Simulation summary

The neutral point defect V_Al in rhombohedral Al₃BGa₂N₆ in R3 (48-site supercell) was studied in MVS, where its net spin magnetization integrated over the cell equals 3 μ_B and its largest local spin magnetic moment μ_spin equals 0.566 μ_B. Ir substituting for Bi (6-fold site) in BiO2 in P-1 (1 in 12) was studied in mBEEF, where its net spin magnetization integrated over the cell equals 2.003 μ_B and its largest local spin magnetic moment μ_spin equals 1.046 μ_B.